formula & space group & case & theory & remark & result \\
\hline
Nb$_{2}$O$_{5}$(100) (C2/c) deposited on MoS$_{2}$(0001) (R3m) & - & - & r2SCAN+rVV10 with HSE06 band edges & - & valence band offset (Nb$_{2}$O$_{5}$ relative to MoS$_{2}$) -2.87 eV; conduction band offset (Nb$_{2}$O$_{5}$ relative to MoS$_{2}$) -0.175 eV \\
Cd$_{0.5625}$Zn$_{0.4375}$Se/Mg$_{0.375}$Cd$_{0.625}$S interface (substrate: Zn$_{0.625}$Cd$_{0.375}$Se(001)) & - & - & HSE06+SOC & - & conduction band offset (Mg0.375Cd0.625S relative to Cd0.5625Zn0.4375Se) 0.283 eV; valence band offset (Cd0.5625Zn0.4375Se relative to Mg0.375Cd0.625S) 0.867 eV; calculated bandgap of Cd0.5625Zn0.4375Se 1.67 eV; calculated bandgap of Mg0.375Cd0.625S 2.82 eV \\
Ir$_{2}$GaAl & P4/mmm & - & PBEsol & - & shear modulus μ 84 GPa; Young's modulus E 227 GPa \\
Ga$_{0.125}$In$_{0.875}$As/AlAs interface (substrate: In$_{0.375}$Al$_{0.625}$As(001)) & - & - & HSE06+SOC & - & conduction band offset (AlAs relative to Ga0.125In0.875As) 0.767 eV; valence band offset (Ga0.125In0.875As relative to AlAs) 0.596 eV; calculated bandgap of Ga0.125In0.875As 0.376 eV; calculated bandgap of AlAs 1.74 eV \\
BaS(100) (Fm$\bar{3}$m) deposited on BiGaO$_{3}$(100) (Pcca) & - & - & r2SCAN+rVV10 with HSE06 band edges & - & valence band offset (BaS relative to BiGaO$_{3}$) 0.973 eV; conduction band offset (BaS relative to BiGaO$_{3}$) 1.10 eV \\
Nb(110) (Im$\bar{3}$m)/MoP(10$\bar{1}$0) (P$\bar{6}$m2) interface & - & - & r2SCAN+rVV10 & - & work of separation (WoS) 4.62 J/m²; minimum distance across the interface d$_{min}$ 2.39 Å; contact potential difference (CPD) -0.719 eV \\
KBr(110) (Fm$\bar{3}$m)/KNdTe$_{2}$(10$\bar{1}$4) (R$\bar{3}$m) interface, lattice match 2 & - & - & r2SCAN+rVV10 & - & work of separation (WoS) 0.340 J/m²; minimum distance across the interface d$_{min}$ 3.13 Å; interface dipole -0.818 eV \\
Au(100) (Fm$\bar{3}$m)/YSi$_{2}$(10$\bar{1}$0) (P6/mmm) interface, lattice match 3 & - & - & r2SCAN+rVV10 & - & work of separation (WoS) 2.93 J/m²; minimum distance across the interface d$_{min}$ 2.46 Å; contact potential difference (CPD) 0.588 eV \\
Pm-3m BaZrO3(100) on I41/amd Mg2NF(001) & - & - & r2SCAN+rVV10 & - & work of separation (WoS) 2.64 J/m²; minimum distance across the interface d$_{min}$ 2.04 Å; interface dipole 0.525 eV \\
Fm-3m Pt(110) on F-43m ZnS(110) & - & - & r2SCAN+rVV10 & - & minimum distance across the interface d$_{min}$ 2.28 Å; interface dipole 0.902 eV \\
I4/mmm ZrH2(101) on I4/mmm SnF4(001) & - & - & r2SCAN+rVV10 with HSE06 band edges & this method failed a lab check: a barrier's change between two metals on one substrate & n-type barrier height 0.0761 eV; p-type barrier height 5.47 eV \\
P-31m BaSb2O6(11-20) on I4/mmm Ba2ZrO4(001) & - & - & r2SCAN+rVV10 with HSE06 band edges & - & valence band offset (BaSb$_{2}$O$_{6}$ relative to Ba$_{2}$ZrO$_{4}$) -1.44 eV; conduction band offset (BaSb$_{2}$O$_{6}$ relative to Ba$_{2}$ZrO$_{4}$) -1.19 eV \\
Bi$_{2}$GeO$_{5}$(100) (Cmc2$_{1}$) deposited on SrMnO$_{3}$(100) (Pm$\bar{3}$m) & - & - & r2SCAN+rVV10 with HSE06 band edges & - & valence band offset (Bi$_{2}$GeO$_{5}$ relative to SrMnO$_{3}$) -0.419 eV; conduction band offset (Bi$_{2}$GeO$_{5}$ relative to SrMnO$_{3}$) 1.16 eV \\
MgAl$_{2}$C$_{2}$(0001) (P$\bar{3}$m1) deposited on SnWO$_{4}$(010) (Pnna) & - & - & r2SCAN+rVV10 with HSE06 band edges & - & valence band offset (MgAl$_{2}$C$_{2}$ relative to SnWO$_{4}$) 1.44 eV; conduction band offset (MgAl$_{2}$C$_{2}$ relative to SnWO$_{4}$) 2.19 eV \\
1L-WSe$_{2}$ contacted by TiS$_{2}$ & - & - & r2SCAN+rVV10 with HSE06 band edges & this method failed a lab check: a barrier's change between two contacts, against spectra & n-type barrier height 1.87 eV; p-type barrier height -0.123 eV \\
CaI$_{2}$(0001) (P$\bar{3}$m1)/Sr$_{2}$PdO$_{3}$(001) (Immm) interface & - & - & r2SCAN+rVV10 & - & work of separation (WoS) 0.255 J/m²; minimum distance across the interface d$_{min}$ 3.50 Å; interface dipole 0.0213 eV \\
AlN/Al0.625Ga0.375N on AlN(0001) & - & - & HSE06+SOC & - & conduction band offset (Al$_{0.625}$Ga$_{0.375}$N relative to AlN) -0.644 eV; calculated bandgap of AlN 5.64 eV; calculated bandgap of Al$_{0.625}$Ga$_{0.375}$N 4.69 eV \\
HfSiS(001) (P4/nmm)/ZnGeAs$_{2}$(100) (I$\bar{4}$2d) interface & - & - & r2SCAN+rVV10 & this method failed a lab check: work of separation & work of separation (WoS) 0.256 J/m² \\
PaNi2OsBe2 & Cmmm & (131) surface, no spin & LDA & - & workfunction 4.5 eV \\
Ga$_{0.4375}$Al$_{0.5625}$N/Al$_{0.875}$In$_{0.125}$N interface (substrate: ZnO(0001)) & - & - & HSE06+SOC & this method failed a lab check: barrier for holes & valence band offset (Ga0.4375Al0.5625N relative to Al0.875In0.125N) 0.177 eV \\
Y$_{2}$O$_{2}$(O$_{2}$) & P2$_{1}$/c & - & G0W0 with spin-orbit coupling & - & calculated bandgap 5.8 eV \\
Hf$_{2}$Ta$_{4}$N$_{3}$(103) surface & P4$_{2}$/mnm & - & r2SCAN & - & E$_{surf}$ 2.4 J/m² \\
Hf$_{6}$NiGaSb & P$\bar{6}$ & - & r2SCAN & - & atomic volume 20 Å3/atom \\
InAs/AlSb$_{0.8125}$As$_{0.1875}$ interface (substrate: InP(001)) & - & - & HSE06+SOC & - & conduction band offset (AlSb0.8125As0.1875 relative to InAs) 1.04 eV; valence band offset (InAs relative to AlSb0.8125As0.1875) -0.160 eV; calculated bandgap of InAs 0.319 eV; calculated bandgap of AlSb0.8125As0.1875 1.20 eV \\
a-SiO$_{2}$/(Al,Ta)O$_{x}$/a-HfO$_{2}$ (Al:Ta = 50:50 in the interlayer) & - & - & r2SCAN & a learned potential made the glass & threshold voltage shift ΔV$_{th}$ 0.101 V; thickness added by the inserted layer 2.63 Å; excess energy per cation over the crystalline oxide 0.337 eV \\
LaAlO$_{3}$(01$\bar{1}$2) (R$\bar{3}$c)/SiO$_{2}$(001) (P4$_{3}$2$_{1}$2) interface & - & - & r2SCAN+rVV10 & - & minimum distance across the interface d$_{min}$ 1.57 Å \\
In$_{3}$Zr$_{4}$SnTe$_{4}$ & P$\bar{4}$2m & - & r2SCAN & - & shear modulus μ 55 GPa; Young's modulus E 137 GPa \\
film of PtCoO$_{2}$(0001) (R$\bar{3}$m) on Si(111) (Fd$\bar{3}$m) & - & - & r2SCAN+rVV10 with HSE06 band edges & this method failed a lab check: a barrier's change between two metals on one substrate & n-type barrier height 0.528 eV; p-type barrier height 0.588 eV \\
LaOCl(001) (P4/nmm) deposited on Ge(110) (Fd$\bar{3}$m), lattice match 2 & - & - & r2SCAN+rVV10 with HSE06 band edges & - & valence band offset (LaOCl relative to Ge) -3.26 eV; conduction band offset (LaOCl relative to Ge) 1.67 eV \\
CdS(10$\bar{1}$0) (P6$_{3}$mc)/CdBr$_{2}$(0001) (P6$_{3}$mc) [4H polytype] interface & - & - & r2SCAN+rVV10 & - & work of separation (WoS) 0.238 J/m²; minimum distance across the interface d$_{min}$ 3.31 Å; interface dipole 0.525 eV \\
CdF$_{2}$(111) (Fm$\bar{3}$m) deposited on Si$_{3}$N$_{4}$(0001) (P6$_{3}$/m) & - & - & r2SCAN+rVV10 with HSE06 band edges & - & valence band offset (CdF$_{2}$ relative to Si$_{3}$N$_{4}$) -3.71 eV; conduction band offset (CdF$_{2}$ relative to Si$_{3}$N$_{4}$) -4.28 eV \\
Ga0.375Al0.625N/Al0.9375In0.0625N interface (substrate: Ga0.375Al0.625N(10$\bar{1}$0)) & - & - & HSE06+SOC & this method failed a lab check: barrier for holes & valence band offset (Ga0.375Al0.625N relative to Al0.9375In0.0625N) 0.131 eV \\